Formula & Symmetry & Case & Method & Remark & Result \\
\hline
Cu(111) slab with an adatom & - & reaction Cu* + HCl(g) + NH3(g) → CuCl(NH3)(g) + 0.5 H2(g) at the added Cu atom (originally bonded to 3 Cu), 1.37 nm² surface cell & r2SCAN+rVV10 & not checked against measurements & overall reaction energy per atom removed -0.59 eV \\
Si & Fd-3m & Si-site Bi at the (111) ESF, defect charge 0, associated carrier present (high-doping regime), vs. its site in the bulk & PBEsol on rescaled r2SCAN geometries (VASP) & not checked against measurements & site energy (1.2 Å from the fault's middle, in cubic stacking) -0.004 eV; site energy (2.0 Å from the fault's middle, in hexagonal stacking) -0.035 eV; site energy (4.3 Å from the fault's middle, in hexagonal stacking) -0.040 eV \\
gas-phase reaction [InMe2(NMe2)]2 → 2 InMe2(NMe2) & - & - & a collision-limit estimate on CCSD(T)//PBE0-D3(BJ) & not checked against measurements & log10 of an upper bound on the high-pressure rate constant in s⁻¹ (200 °C) -3.1; log10 of an upper bound on the high-pressure rate constant in s⁻¹ (300 °C) 0.9; log10 of an upper bound on the high-pressure rate constant in s⁻¹ (400 °C) 3.7 \\
methylated amorphous SiO2 (a model of SiOCH), with 2.8 Si-CH3 and 1.4 OH per nm², carrying the product of Ru(chd)(CO)3 → Ru(chd)(CO)2* + CO & - & reaction Ru(chd)(CO)2* + H2 → Ru(chd)(CO)(H2)* + CO, at a gas pressure of 10 Pa, in a 1.45 nm² simulation cell & transition-state theory on r2SCAN+rVV10 & not checked against measurements; an approximate top, which may be no true saddle; an unconfirmed saddle; one patch of a glass that a learned potential made; the slab may have a lower form; with estimated vibrations & log10 of the net rate per site in s⁻¹, ignoring competing reactions (150 °C) -14.8; log10 of the net rate per site in s⁻¹, ignoring competing reactions (250 °C) -11.5; log10 of the net rate per site in s⁻¹, ignoring competing reactions (350 °C) -9.2; log10 of the net rate per site in s⁻¹, ignoring competing reactions (450 °C) -7.6 \\
rutile TiO2 supercell (16 formula units) with 1 Si substituting for Ti & - & stress-free, space group Fmmm & r2SCAN+rVV10 & not checked against measurements & effective coordination number of Si 6; largest displacement of Si from its ideal site 0.00 Å; largest displacement of O from its ideal site 0.15 Å \\
Pca2₁ ZrO2 with 6.25% Er on cation sites, compensated by vacancies on 1.56% of O sites & - & (001) film, 0% epitaxial strain, one Zr30Er2O63 SQS supercell & r2SCAN & not checked against measurements; 4f levels left out & calculated band gap (counting any defect levels) 3.80 eV \\
H_i in a-In-Zn-O (In:Zn = 1:2) & - & in the -1 charge state, where hydrogen bonds to indium at 1.83 Å and zinc at 1.87 and 2.09 Å and sits 2.30 Å from the nearest oxygen & r2SCAN & a learned potential made the glass; this method's wavenumbers just missed their lab check & highest harmonic wavenumber of H 1544 cm-1; Bader charge of H -0.45 e \\
non-crystalline In–Ga–Zn oxide with [In]:[Ga]:[Zn] = 3:1:1 & - & O atom (bonded to 1 In, 1 Ga and 2 Zn; 2.34 Å from the defect) at an O vacancy holding two H (charge 0; as two H on metals; the missing O was bonded to 3 In and 1 Ga; nearest metals Ga at 1.8 Å, In at 2.3 Å, In at 2.7 Å, In at 2.7 Å and In at 3.4 Å) & HSE06 on r2SCAN geometries & such values missed their lab check; a learned potential made the glass & quadrupole coupling C_Q of ¹⁷O -2.07 MHz \\
SiCl4 + clean bixbyite Y2O3(111) system & - & undissociated, 0.52 molecules/nm² & RPBE-D3//r2SCAN+rVV10 & not checked against measurements; at best metastable, as a reacted form is lower in r2SCAN+rVV10 & adsorption energy (negative if bound) -0.56 eV \\
non-crystalline In–Ga–Zn oxide with [In]:[Ga]:[Zn] = 3:1:2 & - & In atom (bonded to 5 O; 2.84 Å from the defect) at an O vacancy holding one H (charge -1; as H on metal; the missing O was bonded to 2 In and 2 Zn; nearest metals In at 1.3 Å, In at 1.7 Å, In at 2.8 Å, Zn at 3.8 Å and Ga at 3.8 Å) & HSE06 on r2SCAN geometries & such values missed their lab check, which had only other elements; a learned potential made the glass; metals trap two of the electrons, and in HSE06 such forms are almost never as stable as charge +1 & quadrupole coupling C_Q of ¹¹⁵In 457 MHz \\
tetragonal P42/nmc phase of ZrO2 with Mo substituting on 6.25% of the cation sublattice, charge-balanced by vacancies on 3.12% of the cation sites & - & zero external stress, random alloy modelled by one Zr29Mo2O64 SQS & r2SCAN+rVV10 & - & mean Bader charge of Mo 2.83 e; mean Bader charge of Zr 2.70 e; mean Bader charge of O -1.31 e \\
a-In-Zn-O (cation ratio In:Zn = 1:1) & - & Zn atom (neighbours O at 1.93, 1.95 and 2.06 Å; H at 1.71 Å; nearest metal Zn at 2.97 Å; 1.71 Å from the defect) at an O vacancy holding one H (charge -1; as H on metal; the missing O was bonded to 1 In and 3 Zn; nearest metals Zn at 1.8 Å, Zn at 2.1 Å, In at 2.2 Å, Zn at 2.4 Å and Zn at 3.3 Å) & r2SCAN ΔSCF & not checked against measurements; a learned potential made the glass; it may ionize in a larger cell; metals trap two of the electrons, and in HSE06 such forms are almost never as stable as charge +1; without the cell's charged background, about 0.2 eV higher per unit of positive charge & core-level Zn 2p binding-energy shift (relative to its element's mean in the defect-free film) 0.33 eV \\